DFT results

PET-MAD-S 1.6+D3(BJ) (machine-learned potential) gives a 2D form of BiSbSeTe2 (space group No. 160) (1 ML) a heat of formation of -0.19 eV atom⁻¹.